With r2SCAN meta-GGA, we obtain for Mo2TaCN2 (Cm, No. 8) a calculated energy band gap of 0.00 eV. With PBEsol+D3(BJ), we obtain for Bi2Li5Rb (P3m1, No. 156) (remark: without LO-TO splitting) a highest optical phonon frequency at Γ of 454 cm⁻¹.